Simulation summary

Pb5Cu2Se6 (R-3m) by HSEsol => mean atomic volume 25.3 Å3/atom